Calculated properties

* rhombohedral LiSr$_3$CdAsS$_3$ in R3m: r2SCAN meta-GGA bulk modulus 51 GPa